Computed values

## H interstitial defect in amorphous InGaZnO4, hydroxyl O bridging Zn at 1.94 Å, Ga at 1.96 Å and In at 2.31 Å, 1.49 Å between H and the next-closest O, defect in the +1 state
r²SCAN results
remark: a learned potential made the glass; this method's wavenumbers just missed their lab check
harmonic O-H stretching frequency: 2691 cm⁻¹
bond length d(O-H): 1.016 angstrom
net Bader charge of H: 0.63 e